First-principles data

Calculations on Ir2Si (Fm-3m) with HSEsol yield a calculated VBM–CBM gap of 0.00 eV.
Calculations on BiInO3 (Pnma) with r²SCAN+rVV10 yield a calculated VBM–CBM gap of 3.03 eV.
Calculations on the (11-20) surface of Nb2CSi (P63/mmc) (film 6.4 angstroms in thickness) with r2SCAN yield a calculated VBM–CBM gap of 0.00 eV.
Calculations on the (100) surface of MgHg4STe4 (Imm2) (9.1 Å film) with HSE06 yield a calculated VBM–CBM gap of 1.16 eV.
With WC, we obtain for the (010) surface of Au4GeBi2 (P21/m) (film 9.2 angstroms in thickness) a calculated VBM–CBM gap of 0.00 eV.
With HSE06, we obtain for HfZr2TiC2N2 (C2/m) a calculated VBM–CBM gap of 0.00 eV.
With HSE06, we obtain for the (110) surface of MoAl (Fd-3m) (6.5 Å film) a calculated VBM–CBM gap of 0.00 eV.
Calculations on the (110) surface of chalcopyrite LiAlTe2 (film 15.7 angstroms in thickness) with PBEsol yield a calculated VBM–CBM gap of 2.07 eV.